Crystal; Symmetry; Case; Theory; Remark; Result; measured
ordered Ga0.75Al0.25Te0.25Se0.75; P3m1, trigonal; -; r2SCAN+D4; -; formation energy -0.63 eV/atom; -
ordered Cd0.8Zn0.2Se; R3m, rhombohedral; -; HSE06; -; calculated energy band gap 1.57 eV; -
GeTe2O6; P-3, trigonal; -; HSE06+D3; -; "calculated minimum direct band gap 4.04 eV; density 5.25 g/cm3; energy relative to competing phases 167 meV atom⁻¹"; -
CoRu3; P-6m2; -; r2SCAN+DMFT at 600 K with a fixed double counting, paramagnetic, with an assumed rate for phonons; with mostly assumed scattering; ρ(T = 600 K) calculated within DMFT 18 uOhm cm; -
V2FeB2 (vanadium iron boride); P4/mbm, tetragonal; -; r2SCAN; -; bulk modulus B 262 GPa; -
Pd5Au2O8; P-1; (112) surface; r2SCAN; -; E_surf 0.98 J/m2; -
ordered BeSe0.5S0.5; I-42d, tetragonal; -; HSE06; -; calculated minimum direct band gap 3.68 eV; -
GeSiO9P2; P1, triclinic; -; HSE06; -; calculated minimum direct band gap 7.09 eV; -
NiV2O6 (nickel vanadium oxide); C2/m, monoclinic; -; r2SCAN+U; the magnetic order is undecided; net magnetic moment μ 0.00 μB per atom; -
Li2Ba3ZrP4O16; P-3, trigonal; -; r2SCAN; -; bulk modulus B 54 GPa; -
Cs2Te3; Immm; -; HSE06; -; calculated energy band gap 1.28 eV; -
Ga12CdCs4Sb6P4; I-43m, cubic; temperature: 300, bands: hse06, doping: 19; r2SCAN's bands fitted to HSE06's (with spin-orbit coupling); -; HSE06+SOC band gap of the bands used (negative for band overlap) 1.36 eV; -
Cr2V2SiB6; Cmmm, orthorhombic; -; PBEsol; -; "logarithmically averaged phonon energy ħω_log 42.2 meV; product λ⟨ω²⟩ of EPC constant and mean square phonon frequency 639 meV²"; -
Ag3Ge2Si3P6; I-43m; -; HSE06; -; calculated minimum direct band gap 0.91 eV; -
GdFe3O6 (gadolinium iron oxide); P21/c, monoclinic; -; r2SCAN; -; "maximum local magnetic moment 6.85 Bohr magnetons; magnetization 0.00 T; ferromagnetic stabilization energy relative to the lowest competing magnetic order -127 meV per magnetic atom"; -
LiAlAs2 (lithium aluminum arsenide); Pca21, orthorhombic; (001) slab; r2SCAN; may be polar; E_surf 0.40 J/m2; -
Pd-Pb-Bi compound PdPb3Bi2; P4/nmm, tetragonal; -; r2SCAN with the coupling to phonons; -; Sommerfeld constant γ from r2SCAN 18.02 mJ/(mol K²); -
TiNbS4 (titanium niobium sulfide); C2/m, monoclinic; -; rev-vdW-DF2; -; formation energy -1.25 eV/atom; -
Ga2SrAs2O; P63mc, hexagonal; -; r2SCANh; -; net magnetic moment μ 0.00 μB per atom; -
MnTe (manganese telluride); Pm-3m, cubic; -; r2SCAN; -; "density 6.62 g/cm3; energy relative to competing phases 599 meV atom⁻¹; E_coh 2.76 eV/atom; DOS(E_F) 0.42 per eV per atom"; "MnTe (P63/mmc): cohesive energy 585 kJ/mol (heats of formation); MnTe (α, NiAs type, P63/mmc): density 6.062 g/cm³ (298 K, X-ray unit cell volume)"
SrAuO2 (strontium gold oxide); C2/m, monoclinic; -; r2SCAN; -; formation energy -1.69 eV/atom; -
ordered In0.25Ga0.75Sb; P-43m, cubic; -; a fit to the RPA's screening (on r2SCAN's bands); -; inverse screening length 1.13 Å⁻¹; -
Ra2YBiO6 (radium yttrium bismuth oxide); Fm-3m, cubic; temperature: 900, bands: hse06, carriers: electrons, doping: 19; strained cells' levels (r2SCAN, without spin-orbit coupling); -; deformation potential Ξ of the conduction band 6.0 eV; -
AlVO4 (aluminum vanadium oxide); Cmcm, orthorhombic; carriers: holes; a thermal average over PBEsol's bands (fitted to HSE06's); -; hole transport effective mass m*_σ from HSE06 bands 1.957 m_0; -
SnHgCs2Se2S2; C2/c, monoclinic; -; r2SCAN; -; "modulus of rigidity 9 GPa; elastic modulus (E) 24 GPa"; -
Lu2IrB2; P4/mbm; -; r2SCAN; -; bulk modulus B 164 GPa; -
ordered Cd0.5Zn0.5P2; C2, monoclinic; -; HSEsol, of the electrons alone, at long wavelengths; -; "birefringence Δn 0.098; refractive index n 2.870"; -
Li2PtO3 (lithium platinum oxide); Fddd, orthorhombic; (010) slab; r2SCAN; -; E_surf 1.38 J/m2; -
ZrSi2O6; P-31m, trigonal; -; r2SCAN; -; average volume per atom 9.4 Å³ per atom; -
Te3Se; P3121, trigonal; -; r2SCAN+rVV10; -; "inverse polar-phonon emission rate of hot electrons 146.4 fs; hot-electron cooling rate −dE/dt from polar LO-phonon emission 0.038 eV/ps; hot-electron mass 0.143 m_0; dielectric factor 1/ε_∞ − 1/ε_0 in the Fröhlich cooling rate 0.0108"; -
LiBiSe2; Fd-3m; -; r2SCAN; -; formation energy -0.82 eV/atom; -
BP4O7N3; Cc, monoclinic; -; r2SCAN; -; "modulus of rigidity 61 GPa; elastic modulus (E) 136 GPa"; -